At the DFT-HSE06 level, Ge on Ba's site in tetragonal BaTiO3 in P4mm (remark: the perfect host is probably unstable at 0 K; a charge may not be stable; the host's gap is unsure) shows a transition level ε(2+/1+) measured from the VBM of 1.81 eV, a transition level ε(2+/1+) measured down from the CBM of 1.56 eV, a transition level ε(1+/0) measured from the VBM of 1.83 eV and a transition level ε(1+/0) measured down from the CBM of 1.54 eV. At the transition-state theory on rev-vdW-DF2//r2SCAN+rVV10 level, the reaction [C2H5O]* + MoCl5 → Cl* + [C2H5O]MoCl4 at a full inhibitor layer of ethanol (bound by EtOH + OH* → C2H5O* + H2O; 5.4 per nm²) on amorphous Al2O3 with 7.2 OH per nm² (1.11 nm² cell, gas at 10 Pa) (remark: not checked against measurements; in the adsorbed product the ligand only bridges to the surface; one patch of a glass that a learned potential made; the slab has a lower form; with estimated vibrations) shows an Arrhenius activation energy for product desorption into the gas phase at 400 °C of 1.10 eV and a log10 of the desorption rate constant of the gaseous product in s⁻¹ at 400 °C of 12.7. At the RPBE//r2SCAN+rVV10 level, the ligand transfer F* + SiCl4 → Cl* + SiFCl3, which hands Cl to a top Hf atom (originally bonded to 6 F) on HfOF2 (amorphous) (1.39 nm² surface cell) (remark: not checked against measurements; one site of one small amorphous model) shows an energy of adsorption before the reaction step (negative if bound) of 0.70 eV, a ΔE_rxn (separated reactants → separated products) of -0.04 eV, an energy of the adsorbed products relative to the separated reactants, before desorption of 0.13 eV, an energy to desorb the gaseous product of -0.17 eV and a ΔE_rxn (separated reactants → separated products, lowest-energy surface configuration found) of -0.16 eV. According to DFT-r2SCAN, an O atom (bonded to 1 In and 3 Zn; 3.10 Å from the defect) at an O vacancy (charge 0; the missing O was bonded to 1 In and 3 Zn; nearest metals In at 1.7 Å, Zn at 1.8 Å, Zn at 1.9 Å, Zn at 2.3 Å and Zn at 3.4 Å) in amorphous indium zinc oxide with an atomic In:Zn ratio of 1:3 (remark: not checked against measurements; a learned potential made the glass; with the core hole its sign may differ) has an initial-state chemical shift of the O 1s binding energy from its mean in the defect-free film of -0.11 eV and an initial-state O 1s core-level shift (CLS) from the same atom's binding energy in the pristine structure of -0.06 eV.